When AgAu5Zn4 in C2/m is calculated with optB88-vdW (remark: doubtful: it includes the strain energy of another functional's geometry), the energy of mixing from Au3Zn2 and Ag3Zn2 in the Immm structure is -0.516 meV/atom.